{"formula": "baddeleyite (zirconia)", "case": "carbon substituting for oxygen (C_O), most stable configuration of each charge state", "xc": "HSE", "remark": "not checked against measurements", "ΔV_rel (q = -2, E_F = E_V) [Å^3]": 6.9, "V_rel (q = -2, E_F = CBM) [Å^3]": 8.0, "change in formation energy per unit tensile biaxial strain in the (001) plane for charge state -2 with the Fermi level at the valence band maximum [meV/%]": -184, "rate of change of formation energy with axial tensile strain, stress applied along [100] only, charge -2, electron chemical potential at the valence band maximum [meV/%]": -119}
{"formula": "rhodium", "case": "substitutional hafnium (Hf_Rh)", "xc": "GGA-PBEsol", "remark": "this method missed its lab check", "relaxation volume [Å^3]": 5.5, "biaxial strain coefficient of the formation energy, (111) plane, tensile strain positive [meV/%]": -149, "strain derivative of the defect formation energy under uniaxial tension along [100] [meV/%]": -40}
{"formula": "ferroelectric orthorhombic hafnium oxide", "case": "fluorine substituting for oxygen complexed with aluminum substituting for hafnium (F_O–Al_Hf), most stable configuration of each charge state", "xc": "r²SCAN", "remark": "not checked against measurements", "defect relaxation volume for q = 0 [Å^3]": -1.8, "dE_f/dε for biaxial strain in the (001) plane, tension positive, q = 0 [meV/%]": 39, "dE_f/dε (uniaxial stress ∥ [100], tensile ε > 0, q = 0) [meV/%]": -25}
{"formula": "B2 ruthenium aluminide", "sg": "Pm3̄m", "case": "cobalt substituting for ruthenium (Co_Ru)", "xc": "GGA-PBEsol", "remark": "not checked against measurements", "relaxation volume [Å^3]": -3.2, "on-site magnetic moment of the solute [Bohr magnetons]": 0.0, "change in total magnetic moment due to the defect [Bohr magnetons]": 0.0, "biaxial strain coefficient of the formation energy, (001) plane, tensile strain positive [meV/%]": 46, "strain derivative of the defect formation energy under uniaxial tension along [100] [meV/%]": 16}
{"formula": "cubic indium oxide", "case": "magnesium interstitial (Mgᵢ), ground-state configuration along the migration path", "xc": "GGA-PBEsol", "remark": "not checked against measurements", "ΔV_rel (q = +2, E_F = E_V) [Å^3]": 8.0, "V_rel (q = +2, E_F = CBM) [Å^3]": 18.6}
{"formula": "zinc oxide", "case": "bismuth substituting for zinc (Bi_Zn), most stable configuration of each charge state", "xc": "DD-r2SCAN", "remark": "not checked against measurements", "ΔV_rel (q = +1, E_F = E_V) [Å^3]": 14.5, "V_rel (q = +1, E_F = CBM) [Å^3]": 17.0, "change in formation energy per unit tensile biaxial strain in the (001) plane for charge state +1 with the Fermi level at the valence band maximum [meV/%]": -158, "rate of change of formation energy with axial tensile strain, stress applied along [100] only, charge +1, electron chemical potential at the valence band maximum [meV/%]": -43}
{"formula": "iridium", "case": "hydrogen interstitial (Hᵢ), ground-state configuration along the migration path", "xc": "RPBE", "remark": "the same calculation in PBEsol missed its lab check", "relaxation volume [Å^3]": 2.7}
{"formula": "α-quartz germanium dioxide", "sg": "P3₁21", "case": "hydrogen interstitial complexed with a hydrogen interstitial (Hᵢ–Hᵢ), most stable configuration of each charge state", "xc": "r²SCAN", "remark": "not checked against measurements", "defect relaxation volume for q = 0 [Å^3]": 17.3, "dE_f/dε for biaxial strain in the (001) plane, tension positive, q = 0 [meV/%]": -75, "dE_f/dε for uniaxial stress ∥ [100] (ε > 0 in tension, q = 0, min. over orientations) [meV/%]": -32, "maximum ∂E_form/∂ε over orientations, uniaxial tension along [100] with lateral relaxation, charge state 0 [meV/%]": -12}
{"formula": "3C-silicon carbide", "sg": "F4̄3m", "case": "beryllium substituting for silicon (Be_Si), most stable configuration of each charge state", "xc": "DD-r2SCAN", "remark": "not checked against measurements", "ΔV_rel (q = -1, E_F = E_V) [Å^3]": 0.3, "V_rel (q = -1, E_F = CBM) [Å^3]": 0.6, "change in formation energy per unit tensile biaxial strain in the (001) plane for charge state -1 with the Fermi level at the valence band maximum [meV/%]": -6, "rate of change of the formation energy with uniaxial-stress tensile strain along [110], q = -1, Fermi energy at the valence band edge, lowest value over orientations [meV/%]": -7, "strain coefficient of the formation energy (tension positive) for uniaxial loading along [110] with free lateral relaxation, most positive over orientations, charge -1, Fermi level at E_V [meV/%]": 1}
{"formula": "AlMo₃", "sg": "Pm3̄n", "case": "fluorine interstitial (Fᵢ), lowest-energy site, F coordinated by 1 Al and 3 Mo", "xc": "r²SCAN", "remark": "rough, from a coarse k-mesh", "relaxation volume [Å^3]": 11.7}
{"formula": "alpha-Al2O3", "sg": "R-3c", "case": "Si on Al's site next to interstitial O, in its lowest form at each charge", "xc": "HSE", "remark": "not checked against measurements", "ΔV_rel (q = -3, E_F = E_V) [Å^3]": 21.2, "V_rel (q = -3, E_F = CBM) [Å^3]": -3.5, "change in formation energy per unit tensile biaxial strain in the (001) plane for charge state -3 with the Fermi level at the valence band maximum [meV/%]": -940, "rate of change of the formation energy with uniaxial-stress tensile strain along [100], q = -3, Fermi energy at the valence band edge, lowest value over orientations [meV/%]": -334, "strain coefficient of the formation energy (tension positive) for uniaxial loading along [100] with free lateral relaxation, most positive over orientations, charge -3, Fermi level at E_V [meV/%]": -322}
{"formula": "silicon", "case": "sodium interstitial complexed with substitutional indium (Naᵢ–In_Si), most stable configuration of each charge state", "xc": "r²SCAN", "defect relaxation volume for q = 0 [Å^3]": 24.9, "dE_f/dε for biaxial strain in the (001) plane, tension positive, q = 0 [meV/%]": -191, "dE_f/dε for uniaxial stress ∥ [110] (ε > 0 in tension, q = 0, min. over orientations) [meV/%]": -98, "maximum ∂E_form/∂ε over orientations, uniaxial tension along [110] with lateral relaxation, charge state 0 [meV/%]": -81}
{"formula": "β-gallium oxide", "sg": "C2/m", "case": "oxygen vacancy complexed with an oxygen vacancy (V_O–V_O), most stable configuration of each charge state", "xc": "r²SCAN", "remark": "not checked against measurements", "defect relaxation volume for q = 0 [Å^3]": -5.3, "dE_f/dε for biaxial strain in the (001) plane, tension positive, q = 0 [meV/%]": 177, "dE_f/dε (uniaxial stress ∥ [100], tensile ε > 0, q = 0) [meV/%]": -77}
{"formula": "ZrAl", "sg": "Cmcm", "case": "interstitial Zr, in an open site, not as a dumbbell, lowest such form found", "xc": "r²SCAN", "relaxation volume in a 96-site supercell [Å^3]": 22.7}
{"formula": "zinc-blende SiGe", "sg": "F-43m", "case": "interstitial vanadium (V, which isn't a vacancy), an ordered alloy, in the lowest form on its migration path", "xc": "r²SCAN", "remark": "not checked against measurements", "ΔV_rel (q = +2, E_F = E_V) [Å^3]": 10.4, "V_rel (q = +2, E_F = CBM) [Å^3]": 4.8}
{"formula": "aluminum nitride", "case": "hydrogen interstitial (Hᵢ), ground-state configuration along the migration path", "xc": "r²SCAN", "remark": "not checked against measurements", "ΔV_rel (q = -1, E_F = E_V) [Å^3]": 3.9, "V_rel (q = -1, E_F = CBM) [Å^3]": -2.8}
{"formula": "diamond-cubic Ge", "sg": "Fd-3m", "case": "interstitial Ge, in its lowest form at each charge", "xc": "HSE", "defect relaxation volume for q = 0 [Å^3]": 23.6, "(dE_f/dε_∥)_min over orientations, (001) biaxial strain, tension positive, q = 0 [meV/%]": -166, "(dE_f/dε_∥)_max over orientations, (001) biaxial strain, tension positive, q = 0 [meV/%]": -125, "dE_f/dε for uniaxial stress ∥ [110] (ε > 0 in tension, q = 0, min. over orientations) [meV/%]": -120, "maximum ∂E_form/∂ε over orientations, uniaxial tension along [110] with lateral relaxation, charge state 0 [meV/%]": -42}
{"formula": "tetragonal rutile tin dioxide", "case": "carbon substituting for oxygen (C_O), most stable configuration of each charge state", "xc": "HSE", "remark": "not checked against measurements", "ΔV_rel (q = -1, E_F = E_V) [Å^3]": 8.1, "V_rel (q = -1, E_F = CBM) [Å^3]": -0.7}
{"formula": "gallium nitride", "case": "sulfur substituting for nitrogen (S_N), most stable configuration of each charge state", "xc": "r²SCAN", "remark": "not checked against measurements", "ΔV_rel (q = +1, E_F = E_V) [Å^3]": 13.0, "V_rel (q = +1, E_F = CBM) [Å^3]": 18.7, "change in formation energy per unit tensile biaxial strain in the (001) plane for charge state +1 with the Fermi level at the valence band maximum [meV/%]": -268, "rate of change of formation energy with axial tensile strain, stress applied along [100] only, charge +1, electron chemical potential at the valence band maximum [meV/%]": -90}
{"formula": "IGZO", "sg": "P2/m", "case": "oxygen interstitial complexed with a hydrogen interstitial (Oᵢ–Hᵢ), cation-ordered supercell, global-minimum configuration found per charge state", "xc": "DD-r2SCAN", "remark": "not checked against measurements", "ΔV_rel (q = +1, E_F = E_V) [Å^3]": 15.0, "V_rel (q = +1, E_F = CBM) [Å^3]": 18.7, "change in formation energy per unit tensile biaxial strain in the (001) plane for charge state +1 with the Fermi level at the valence band maximum [meV/%]": -3, "rate of change of formation energy with axial tensile strain, stress applied along [100] only, charge +1, electron chemical potential at the valence band maximum [meV/%]": -43}
{"formula": "hafnium silicate", "sg": "I4₁/amd", "case": "silicon antisite on the hafnium site (Si_Hf), most stable configuration of each charge state", "xc": "DD-r2SCAN", "remark": "not checked against measurements", "defect relaxation volume for q = 0 [Å^3]": -9.4, "dE_f/dε for biaxial strain in the (001) plane, tension positive, q = 0 [meV/%]": 381, "dE_f/dε for uniaxial stress ∥ [100] (ε > 0 in tension, q = 0, min. over orientations) [meV/%]": 160, "maximum ∂E_form/∂ε over orientations, uniaxial tension along [100] with lateral relaxation, charge state 0 [meV/%]": 200}
{"formula": "α-quartz silica", "case": "silicon vacancy (V_Si), most stable configuration of each charge state", "xc": "r²SCAN", "remark": "depends on the cell's size; not checked against measurements", "defect relaxation volume for q = 0 [Å^3]": -6.3, "dE_f/dε for biaxial strain in the (001) plane, tension positive, q = 0 [meV/%]": -86, "dE_f/dε for uniaxial stress ∥ [100] (ε > 0 in tension, q = 0, min. over orientations) [meV/%]": -80, "maximum ∂E_form/∂ε over orientations, uniaxial tension along [100] with lateral relaxation, charge state 0 [meV/%]": 45}
{"formula": "HZO", "sg": "Pc", "case": "oxygen interstitial complexed with a hydrogen interstitial (Oᵢ–Hᵢ), ordered phase of the alloy, minimum-energy defect configuration at each q", "xc": "r²SCAN", "remark": "not checked against measurements", "ΔV_rel (q = +1, E_F = E_V) [Å^3]": 8.2, "V_rel (q = +1, E_F = CBM) [Å^3]": 10.3, "change in formation energy per unit tensile biaxial strain in the (001) plane for charge state +1 with the Fermi level at the valence band maximum [meV/%]": -69, "rate of change of formation energy with axial tensile strain, stress applied along [100] only, charge +1, electron chemical potential at the valence band maximum [meV/%]": -48}
{"formula": "Ru2Si", "sg": "Pnma", "case": "Ru vacancy, site of multiplicity 4 and symmetry .m., lowest such form found", "xc": "r²SCAN", "relaxation volume in a 96-site supercell [Å^3]": -4.4}
{"formula": "molybdenum", "case": "vacancy complexed with substitutional manganese (V_Mo–Mn_Mo), ground-state configuration along the migration path", "xc": "RPBE", "remark": "a rival form or path lies close; a doubtful electronic state; the same calculation in PBEsol missed its lab check", "relaxation volume [Å^3]": -8.1}
{"formula": "ruthenium", "sg": "P6₃/mmc", "case": "V_Ru at the (101̄1) CTB (coherent twin boundary)", "xc": "r²SCAN", "relaxation volume far from the fault [Å^3]": -4.1}
{"formula": "BN", "sg": "F-43m", "case": "vanadium (V, which isn't a vacancy) on B's site, in its lowest form at each charge", "xc": "HSE", "remark": "not checked against measurements", "defect relaxation volume for q = 0 [Å^3]": 10.9, "dE_f/dε for biaxial strain in the (001) plane, tension positive, q = 0 [meV/%]": -429, "dE_f/dε (uniaxial stress ∥ [110], tensile ε > 0, q = 0) [meV/%]": -217}
{"formula": "diamond (carbon)", "case": "substitutional tungsten (W_C), most stable configuration of each charge state", "xc": "DD-r2SCAN", "ΔV_rel (q = -1, E_F = E_V) [Å^3]": 15.5, "V_rel (q = -1, E_F = CBM) [Å^3]": 14.6, "biaxial strain coefficient of the defect formation energy ((001) plane, tensile positive), lowest value over all orientations, charge state -1, Fermi energy at the valence-band edge [meV/%]": -839, "biaxial strain coefficient of the defect formation energy ((001) plane, tensile positive), highest value over all orientations, charge state -1, Fermi energy at the valence-band edge [meV/%]": -744, "rate of change of the formation energy with uniaxial-stress tensile strain along [110], q = -1, Fermi energy at the valence band edge, lowest value over orientations [meV/%]": -415, "strain coefficient of the formation energy (tension positive) for uniaxial loading along [110] with free lateral relaxation, most positive over orientations, charge -1, Fermi level at E_V [meV/%]": -368}
{"formula": "Au", "sg": "Fm-3m", "case": "Pd on Au's site", "xc": "r²SCAN", "remark": "the same calculation in PBEsol missed its lab check", "relaxation volume [Å^3]": -2.8, "biaxial strain coefficient of the formation energy, (111) plane, tensile strain positive [meV/%]": 15, "strain derivative of the defect formation energy under uniaxial tension along [100] [meV/%]": 2}
{"formula": "B2 NiAl", "sg": "Pm-3m", "case": "Ir on Al's site", "xc": "RPBE", "remark": "not checked against measurements", "relaxation volume [Å^3]": 1.8, "biaxial strain coefficient of the formation energy, (001) plane, tensile strain positive [meV/%]": -12, "strain derivative of the defect formation energy under uniaxial tension along [100] [meV/%]": -4}
{"formula": "β-silicon nitride", "case": "nitrogen vacancy complexed with oxygen substituting for nitrogen (V_N–O_N), most stable configuration of each charge state", "xc": "HSE", "remark": "not checked against measurements", "ΔV_rel (q = -1, E_F = E_V) [Å^3]": 0.3, "V_rel (q = -1, E_F = CBM) [Å^3]": -2.0}